Computed values

At the G0W0@r2SCAN level, SnSbSeSF (C2/m) (start: r²SCAN) shows a smallest direct quasiparticle gap from G0W0 on top of r2SCAN of 1.45 eV and a r2SCAN-based G0W0 direct–fundamental gap difference of 0.03 eV.
At the r2SCAN meta-GGA level, TiBeSi (#62) shows a shear modulus of 123 GPa and a tensile modulus of 287 GPa.
According to r2SCAN meta-GGA, TaWN2 (#194) has a calculated density of 15.67 g/cm³, an energy relative to the most stable decomposition products of 159 meV/atom, a cohesive energy of 7.15 eV per atom and a total density of states (TDOS) at EF of 0.22 per eV per atom.
At the HSE06 hybrid DFT level, SrDy2O4 (Pnma) (remark: without spin-orbit coupling) shows an electron density-of-states effective mass (HSE06) of 0.78 m0, a Nv*K* (electrons, HSE06) of 1.1, a smallest principal electron effective mass (HSE06) of 0.52 m0, a me* (HSE06, heaviest direction) of 1.21 m0, a smallest HSE06 direct gap between the first and second conduction bands near the band edge of 0.43 eV and an assured electron Fermi-surface complexity factor Nv*K* at the HSE06 level of 1.1.
At the DD-RSH-CAM with spin-orbit coupling level, Cs2PbCdBr3Cl3 (R3) shows a calculated DD-RSH-CAM minimum direct gap minus fundamental gap of 0.70 eV.
According to r2SCAN meta-GGA, the (21-30) surface plane of ordered Sn0.5Si0.5 (#186) has a surface energy per unit area of 0.95 J/m2.
According to PBEsol+U, on the structure from r2SCAN+U, of the electrons alone, at long wavelengths, FeRh3O6 (#146) has a RI of 4.186 and a Δn of 0.127.
According to r2SCAN+D4, BiAsO2S (#14) has a net spin moment of 0.00 Bohr magnetons per atom.
According to r2SCAN meta-GGA, KCaI3 (R3c) has an incompressibility of 17 GPa.
According to r2SCAN meta-GGA, BaSr3Sb4Se8F4 (P1) has an electronic contribution to the dielectric constant from r2SCAN of 7.46.
At the r2SCAN+rVV10 level, the (112) surface plane of W5Mo (#65) shows an electron work function of 4.72 eV.
According to r2SCAN+rVV10, Hg8Mo3O13 (#2) has a total (electronic + ionic) dielectric constant of 16.1.
According to r2SCAN+rVV10, delafossite CuScO2 (#166) has an incompressibility of 153 GPa.
According to r2SCAN+rVV10, the (110) surface plane of NaGeNbO5 (#9) has a surface energy per unit area of 1.09 J/m2.
At the HSE06, on the structure from r2SCANh level, ScAl7P8 (#115) shows an electronic contribution to the relative permittivity at the HSE06 level of 7.33.
According to r2SCAN meta-GGA, MnFeNi6 (#123) has a volume of 11.0 A^3/atom.
At the r2SCAN+U level, LiNiO2 (#14) shows a calculated density of 4.91 g/cm³ and an energy relative to the most stable decomposition products of 25 meV/atom. Measurements on LiNiO2 (layered, R-3m) find a density of 4.7 g/cm³.
At the anisotropic Eliashberg theory in r2SCAN level, La2CuSi3 (P-6m2) (spin-orbit: if heavy) shows an anisotropic Migdal–Eliashberg critical temperature Tc (r²SCAN, SOC-corrected where applicable) of 1.3 K.
At the Boltzmann equation in r2SCAN+U level, CuRhO2 (#194) (temperature: 300) shows an average κ_lat (r2SCAN+U, 300 K) of 78.4 W m-1 K-1, a lattice thermal conductivity along the least conductive direction at 300 K (BTE, r2SCAN+U) of 78.27 W m-1 K-1, a r2SCAN+U Boltzmann-transport phonon thermal conductivity anisotropy factor (highest/lowest direction) at T = 300 K of 1.00, a mean relative phonon linewidth at 300 K (BTE, r2SCAN+U) of 0.45 % and a relative contribution of phonon coherences to the lattice thermal conductivity at 300 K (BTE, r2SCAN+U) of 0.15 %.
According to Boltzmann equation in r2SCAN+rVV10, Cs2MgCd2Te4 (#62) (temperature: 300) has an average lattice thermal conductivity at 300 K from the Boltzmann transport equation with r2SCAN of 0.34 W m-1 K-1, a r2SCAN BTE phonon thermal conductivity κph in the direction of poorest heat conduction at 300 K of 0.25 W m-1 K-1, a highest-to-lowest directional ratio of lattice thermal conductivity κl at 300 K obtained by solving the BTE with r2SCAN force constants of 1.68, a mean phonon Γ/ω (r2SCAN+vdW, 300 K) of 4.2 % and a relative coherence contribution to the lattice thermal conductivity at 300 K (dispersion-corrected r2SCAN) of 33 %.
At the r2SCAN meta-GGA level, BeZn8As6 (#2) shows an E_f of -0.19 eV per atom.
According to an optimally tuned hybrid with spin-orbit coupling, cubic BAs (#216) has a calculated Eg of 1.85 eV. Experiment gives it a band gap of 1.82 eV (zincblende).
According to HSE06+D3, wurtzite BeTe (P63mc) has a volume of 21.3 A^3/atom.
At the r2SCAN, of the electrons alone, at long wavelengths level, P-phase NaNbO3 (Pbcm) shows a Δn of 0.128 and a RI of 2.220.